PBEsol predicts that Co6In2CN (#225) has a mixing enthalpy with respect to Pm-3m Co3InN and Pm-3m Co3InC of 9.161 meV atom⁻¹, a VRH Poisson's ratio of 0.301, a speed of sound (longitudinal, polycrystalline) of 6.300 km s⁻¹, a transverse sound velocity vt of the polycrystalline aggregate of 3.361 km s⁻¹ and a Debye temperature from elastic constants of 504.3 K.